EAM (force field) gives AuCuAl4 in Cccm (+1.2% uniaxial deformation along [100]) a total energy per atom referenced to zero strain of 0.335 meV atom⁻¹ and a uniaxial stress σ (positive in tension) of 0.494 GPa. PET-MAD-S 1.6 (machine-learned potential) gives Sc2PbS4 in Pnma ((001)-plane biaxial strain: -1.2%) a total energy per atom referenced to zero strain of 2.423 meV atom⁻¹ and an average of the two in-plane principal stresses (tension taken as positive) of -1.538 GPa. DFT-PBE predicts that RuFe3Si4 in R3 ((0001) biaxial strain, ε∥ = +1%, ε⊥ = 0) has a total energy per atom referenced to zero strain of 3.481 meV atom⁻¹ and an average of the two in-plane principal stresses (tension taken as positive) of 4.859 GPa. MACE-MPA-0 (machine-learned potential) gives a sheet of Sb2S3 (-2% uniaxial strain in its plane, at right angles to a shortest lattice vector) a total energy per atom referenced to zero strain of 0.636 meV atom⁻¹ and a uniaxial stress (tension positive) of -0.242 N/m. rigid-ion Morse (force field) gives Zn4SnSiO8 in I-4 (-1.5% biaxial strain in the (110) plane, other dimensions held) a total energy per atom referenced to zero strain of 5.053 meV atom⁻¹ and an average of the two in-plane principal stresses (tension taken as positive) of -4.480 GPa. PET-MAD-S 1.6+D3(BJ) (machine-learned potential) predicts that a two-dimensional structure of platinum disulfide (PtS2) (isotropic in-plane strain of +1.2%) has a total energy per atom referenced to zero strain of 3.339 meV atom⁻¹ and an average in-plane stress (tensile positive) of 1.215 N/m. DFT-PBEsol gives In2Ga3AlP6 in Cm (+3% uniaxial deformation along [010]) a total energy per atom referenced to zero strain of 6.610 meV atom⁻¹ and a uniaxial stress σ (positive in tension) of 3.209 GPa. MACE-MPA-0 (machine-learned potential) gives a two-dimensional structure of lead(II) oxide (PbO) (in-plane uniaxial ε = +1.5%, ⊥ shortest lattice translation) a total energy per atom referenced to zero strain of 0.046 meV atom⁻¹ and a uniaxial stress (tension positive) of 0.029 N/m. DFT (LDA) predicts that Pb2Sn8Se5Te5 in Cm ((001) biaxial strain, ε∥ = -2.4%, ε⊥ = 0) has a total energy per atom referenced to zero strain of 12.17 meV atom⁻¹ and an average of the two in-plane principal stresses (tension taken as positive) of -3.057 GPa. DFT-r2SCAN predicts that HgTe in P3221 (+0.75% biaxial strain in the (0001) plane) has a total energy per atom referenced to zero strain of 0.252 meV atom⁻¹ and an average of the two in-plane principal stresses (tension taken as positive) of 0.159 GPa. MACE-MPA-0 (machine-learned potential) gives NbWAl10 in P312 ((0001)-plane biaxial strain: +0.75%) a total energy per atom referenced to zero strain of 1.483 meV atom⁻¹ and an average of the two in-plane principal stresses (tension taken as positive) of 2.004 GPa. MACE-MPA-0 (machine-learned potential) gives BaSnS2 in P21/c (+2% strain along [010], no Poisson relaxation) a total energy per atom referenced to zero strain of 1.304 meV atom⁻¹ and a uniaxial stress σ (positive in tension) of 0.663 GPa. DFT-PBE gives ZrCu in Pm-3m ((001)-plane biaxial strain: -1.5%) (remark: doubtful) a total energy per atom referenced to zero strain of 0.714 meV atom⁻¹ and an average of the two in-plane principal stresses (tension taken as positive) of -0.774 GPa. bond-order (force field) predicts that CdZnTe2 in R3m ((0001)-plane biaxial strain: +2%) has a total energy per atom referenced to zero strain of 6.682 meV atom⁻¹ and an average of the two in-plane principal stresses (tension taken as positive) of 1.683 GPa. PBE+rVV10L gives MoSTe in R3m ((0001)-plane biaxial strain: +1.5%) a total energy per atom referenced to zero strain of 5.623 meV atom⁻¹ and an average of the two in-plane principal stresses (tension taken as positive) of 2.797 GPa. rigid-ion Morse (force field) gives MgZn5O6 in R3 (-1% biaxial strain in the (0001) plane) a total energy per atom referenced to zero strain of 1.350 meV atom⁻¹ and an average of the two in-plane principal stresses (tension taken as positive) of -1.881 GPa. CHGNet 0.3.0 (machine-learned potential) gives TiBiFe2O6 in R3 (-1% biaxial strain in the (0001) plane) a total energy per atom referenced to zero strain of 1.517 meV atom⁻¹ and an average of the two in-plane principal stresses (tension taken as positive) of -1.998 GPa. DFT-PBEsol predicts that Cs6OBr4 in R-3c ((10-10)-plane biaxial strain: -2.25%) has a total energy per atom referenced to zero strain of 3.429 meV atom⁻¹ and an average of the two in-plane principal stresses (tension taken as positive) of -0.573 GPa. rev-vdW-DF2 predicts that ZnPbO2 in P4mm (+2% uniaxial deformation along [100]) has a total energy per atom referenced to zero strain of 0.146 meV atom⁻¹ and a uniaxial stress σ (positive in tension) of 0.156 GPa. DFT-PBE predicts that calcite-type scandium borate ((11-20)-plane biaxial strain: -2%) has a total energy per atom referenced to zero strain of 7.904 meV atom⁻¹ and an average of the two in-plane principal stresses (tension taken as positive) of -6.030 GPa. MACE-MPA-0 (machine-learned potential) gives MnVSi2 in P21 (-3.6% uniaxial strain along [010], other dimensions held) a total energy per atom referenced to zero strain of 15.88 meV atom⁻¹ and a uniaxial stress σ (positive in tension) of -11.84 GPa. rev-vdW-DF2 gives a two-dimensional structure of SnSSe (isotropic in-plane strain of -1.2%) a total energy per atom referenced to zero strain of 3.128 meV atom⁻¹ and an average in-plane stress (tensile positive) of -1.027 N/m. DFT-PBEsol predicts that cubic perovskite lanthanum aluminate (-1% uniaxial deformation along [110]) has a total energy per atom referenced to zero strain of 1.299 meV atom⁻¹ and a uniaxial stress σ (positive in tension) of -3.656 GPa. EAM (force field) gives FePt3 in P4/mmm ((001)-plane biaxial strain: +1%) a total energy per atom referenced to zero strain of 2.216 meV atom⁻¹ and an average of the two in-plane principal stresses (tension taken as positive) of 2.519 GPa. GFN1-xTB (tight binding) predicts that Ga3AlIn2N6 in P31m (+3% uniaxial deformation along [1-100]) has a total energy per atom referenced to zero strain of 4.534 meV atom⁻¹ and a uniaxial stress σ (positive in tension) of 3.415 GPa. PET-OMat-S (machine-learned potential) gives Ga5AlP6 in P3m1 (-1% biaxial strain in the (0001) plane) a total energy per atom referenced to zero strain of 2.318 meV atom⁻¹ and an average of the two in-plane principal stresses (tension taken as positive) of -1.838 GPa. DFT-PBEsol predicts that Ag3CuNi2Sn2 in Pm (+1% uniaxial deformation along [001]) has a total energy per atom referenced to zero strain of 0.467 meV atom⁻¹ and a uniaxial stress σ (positive in tension) of 1.006 GPa. PET-OMAD-S (machine-learned potential) gives W4Mo in R-3m (+2% biaxial strain in the (0001) plane) a total energy per atom referenced to zero strain of 17.38 meV atom⁻¹ and an average of the two in-plane principal stresses (tension taken as positive) of 8.823 GPa. r2SCAN+D3(BJ) gives BeBrCl in Ima2 (+1% uniaxial deformation along [001]) a total energy per atom referenced to zero strain of 0.029 meV atom⁻¹ and a uniaxial stress σ (positive in tension) of 0.104 GPa. SevenNet-l3i5 (machine-learned potential) predicts that RuCoNiSi6 in P3m1 (+2.25% shear deformation between [11-20] and [0001]) has a total energy per atom referenced to zero strain of 0.734 meV atom⁻¹ and a shear stress component of 0.767 GPa. DFT-PBEsol predicts that HfTiSiGe in Pm (-2% biaxial strain in the (001) plane) (remark: doubtful) has a total energy per atom referenced to zero strain of 10.47 meV atom⁻¹. DFT-r2SCAN gives silver sulfide (Ag2S) in Cmcm ((001)-plane biaxial strain: -1.5%) a total energy per atom referenced to zero strain of 3.070 meV atom⁻¹ and an average of the two in-plane principal stresses (tension taken as positive) of -1.630 GPa.